{"formula": "K2Zn3N2Te", "sg": "P6/mmm, #191", "xc": "LDA", "hole effective mass mh* harmonically averaged over directions [m0]": 0.544}
{"formula": "LaYTaNbO8", "sg": "P2, #3", "case": "(001)-plane biaxial strain: +1.5%", "xc": "PBE", "hole effective mass mh* harmonically averaged over directions [m0]": 1.868, "total energy per atom referenced to zero strain [meV per atom]": 3.864, "average in-plane stress (tensile positive) [GPa]": 3.046}
{"formula": "monoclinic GaAlO3", "sg": "C2/m", "case": "-3% biaxial strain in the (001) plane", "xc": "AM05", "hole effective mass mh* harmonically averaged over directions [m0]": 2.432}
{"formula": "CsPbFBr2", "sg": "P4/mmm, #123", "xc": "rev-vdW-DF2", "hole effective mass mh* harmonically averaged over directions [m0]": 0.223}
{"formula": "Pb9TiO11", "sg": "P4, #75", "case": "(001)-plane biaxial strain: -0.75%", "xc": "LDA", "hole effective mass mh* harmonically averaged over directions [m0]": 1.561}
{"formula": "Pb4SSeTe2", "sg": "C2/m, #12", "case": "-1.5% strain applied along the [100] axis", "xc": "rev-vdW-DF2", "remark": "doubtful", "hole effective mass mh* harmonically averaged over directions [m0]": 0.131}
{"formula": "Li3BiTe3", "sg": "R3c, #161", "xc": "LDA", "hole effective mass mh* harmonically averaged over directions [m0]": 0.564}
{"formula": "ordered Ge0.5Si0.5O2", "sg": "P2_1/c, #14", "case": "keeping the SnSiO4 lattice", "xc": "PBEsol", "remark": "doubtful", "hole effective mass mh* harmonically averaged over directions [m0]": 0.460}
{"formula": "Ba3Ti2SnO9", "sg": "Cmmm", "case": "+2% biaxial strain in the (001) plane", "xc": "PBE", "hole effective mass mh* harmonically averaged over directions [m0]": 1.243, "total energy per atom referenced to zero strain [meV per atom]": 9.015, "average in-plane stress (tensile positive) [GPa]": 5.318}
{"formula": "Na3SbO4", "sg": "I-43m, #217", "xc": "revTPSS", "hole effective mass mh* harmonically averaged over directions [m0]": 2.203}
{"formula": "ordered Ge2.5Si0.5N4", "sg": "F-43m, #216", "case": "(001) biaxial strain, ε∥ = -3%, ε⊥ = 0", "xc": "PBE", "remark": "doubtful", "hole effective mass mh* harmonically averaged over directions [m0]": 0.701, "total energy per atom referenced to zero strain [meV per atom]": 32.92}
{"formula": "ScAlO3", "sg": "Cm, #8", "case": "-0.8% strain applied along the [100] axis", "xc": "PBEsol", "remark": "doubtful", "hole effective mass mh* harmonically averaged over directions [m0]": 1.663}
{"formula": "ordered In0.5Al0.5Sb", "sg": "P3m1, #156", "xc": "r²SCAN", "hole effective mass mh* harmonically averaged over directions [m0]": 0.131}
{"formula": "Al2SnO5", "sg": "Cmcm, #63", "case": "(001)-plane biaxial strain: +1.6%", "xc": "PBEsol", "remark": "doubtful", "hole effective mass mh* harmonically averaged over directions [m0]": 1.277}
{"formula": "Sr3AlAs3", "sg": "Cmce", "xc": "PBE", "hole effective mass mh* harmonically averaged over directions [m0]": 0.474}
{"formula": "GeBi2Sb2Te7", "sg": "P-3m1, #164", "xc": "rev-vdW-DF2", "hole effective mass mh* harmonically averaged over directions [m0]": 0.075}
{"formula": "CaTaVO6", "sg": "F-43m, #216", "xc": "PBEsol", "remark": "doubtful", "hole effective mass mh* harmonically averaged over directions [m0]": 1.379}
{"formula": "InBNAs", "sg": "P-6m2, #187", "xc": "RPBE+D3", "remark": "doubtful", "hole effective mass mh* harmonically averaged over directions [m0]": 0.237}
{"formula": "NaNbSe2", "sg": "P6_3/mmc, #194", "case": "(0001)-plane biaxial strain: -1.2%", "xc": "r²SCAN", "remark": "doubtful", "hole effective mass mh* harmonically averaged over directions [m0]": 0.779}
{"formula": "ZrGeO4", "sg": "P-4m2, #115", "xc": "r²SCAN", "remark": "doubtful", "hole effective mass mh* harmonically averaged over directions [m0]": 1.576}
{"formula": "KBe2BO3F2", "sg": "R32, #155", "xc": "mBJ", "hole effective mass mh* harmonically averaged over directions [m0]": 3.876}
{"formula": "SrHgPI", "sg": "Pmm2, #25", "xc": "r2SCAN+D3(BJ)-ATM", "remark": "doubtful", "hole effective mass mh* harmonically averaged over directions [m0]": 0.688}
{"formula": "Cd3SiGe2N6", "sg": "C2/m, #12", "xc": "r²SCAN", "remark": "doubtful", "hole effective mass mh* harmonically averaged over directions [m0]": 0.639}
{"formula": "ordered Sc0.875In0.125N", "sg": "C2/m, #12", "case": "(010)-plane biaxial strain: -1%", "xc": "PBE", "hole effective mass mh* harmonically averaged over directions [m0]": 0.406, "total energy per atom referenced to zero strain [meV per atom]": 3.254, "average in-plane stress (tensile positive) [GPa]": -4.528}